AlB$_{2}$N$_{3}$ in Cmc2$_{1}$, no. 36, (010) in-plane biaxial strain of -0.8%; DFT-PBE; volume per atom: 7.2 Å^3/atom
inverse perovskite LiSrH3 in Pm-3m; GW (G0W0@PBEsol); theoretical lowest direct band-gap energy E$_{dir}$: 4.695 eV